First-principles data

crystal & system & method & ∠(F–Hf–O)_max [degrees] \\
\hline
gaseous HfF4(OMe2) & name: (dimethyl ether)tetrafluorohafnium & ωB97X-D3(BJ) & 180 \\